bare Mo(110) versus amorphous Si3N4 with 4.3 NH2 and 4.3 NH per nm², initial uptake of bis(tert-butylimido)bis(dimethylamido)molybdenum after the inhibitor bis(dimethylamino)dimethylsilane (100 Pa; a layer with a one-molecule gap in each cell wherever it stays), precursor at 10 Pa / transition-state theory on rev-vdW-DF2//r2SCAN+rVV10 (no better than guessing on published processes) (remark: this method missed its lab check on sticking probabilities; first steps on ideal surfaces, not a film's selectivity; one patch of a glass that a learned potential made; the limits are for a further step that takes 1 s or no time; the slab has a lower form; this approach missed its lab check on selectivity; uptake on Mo(110) is rough) / lower limit of log10 of the uptake-rate ratio Mo(110)/Si<sub>3</sub>N<sub>4</sub> at 150 °C: 3.0 / lower limit of log10 of the uptake-rate ratio Mo(110)/Si<sub>3</sub>N<sub>4</sub> at 250 °C: -0.3 / lower limit of log10 of the uptake-rate ratio Mo(110)/Si<sub>3</sub>N<sub>4</sub> at 350 °C: -2.6 / maximum log10 ratio of uptake rates, Mo(110) over Si<sub>3</sub>N<sub>4</sub>, at 150 °C (upper bound): 6.9 / maximum log10 ratio of uptake rates, Mo(110) over Si<sub>3</sub>N<sub>4</sub>, at 250 °C (upper bound): 6.4 / maximum log10 ratio of uptake rates, Mo(110) over Si<sub>3</sub>N<sub>4</sub>, at 350 °C (upper bound): 5.2